Simulation summary

Compound & Space group & Case & Theory & Result & experimental value \\
\hline
Si$_6$Ge$_5$C & P1, No. 1 & - & PBEsol & V/N 19.1 Å^3/atom & - \\
wurtzite AlP & P63mc & (10-10) surface, 10.0 Å film & HSE06@PBE & theoretical band gap 2.61 eV & bulk AlP (phase not stated): band gap 2.45 eV (approximate) \\